compound  system  theory  remark  highest harmonic wavenumber of H [cm-1]  Bader charge of H [e]
an O vacancy holding one H in amorphous InGaZnO4 of low density (5.53 g/cm³)  charge +1, with H bonded to Ga at 1.72 Å, Zn at 1.78 Å, and 2.64 Å from the nearest O  r²SCAN  a learned potential made the glass; this method's wavenumbers just missed their lab check  1322  -0.45